Within LDA, the (10-11) surface of Co3 Ni2 (space group R-3m, no. 166) (6.3 Å thick layer) (remark: doubtful: it includes the strain energy of another functional's geometry) is found to have a surface formation energy of 3.42 J/m². The (010) surface of Co3 Cu3 Ta2 (space group Cm, no. 8) (3.6 Å thick layer) was studied in r2SCAN, where its E_vac − EF equals 4.21 eV. Within r2SCAN, Y6AsSb5 (space group C2/m) is found to have a Sb–neighbour distance averaged over the 6 closest atoms of 3.094 Å. B1 H3 Na1 (space group P-1, no. 2) was studied in r2SCAN+D3(BJ), where its formation energy per atom equals -0.38 eV/atom.